According to rev-vdW-DF2//r2SCAN+rVV10, the reaction O-H* + O-HfCl3* → (O)2HfCl2* + HCl (later ligand exchange; following O-H* + HfCl4 → O-HfCl3* + HCl; the grafted Hf is bonded to two O and one OH of the surface; one surface proton has also moved) on monoclinic HfO2(001) with a bridging hydroxyl coverage of 7.6 OH/nm² (slab model with a 1.06 nm² lateral cell) (remark: not checked against measurements; may be largely strain) has a reaction energy with products at infinite separation of 1.62 eV, a reaction energy with products still adsorbed of 1.23 eV and a desorption energy of the gas-phase product of 0.40 eV. At the r2SCAN+rVV10//rev-vdW-DF2 level, loss of one Br atom from adsorbed Al(CH3)BrCl to the surface, forming Al(CH3)Cl* and Br*, on Al-terminated Al3Ti(110) (remark: this method puts whole depositions too far uphill) shows a reaction energy at infinite separation of the adsorbed species of 0.15 eV.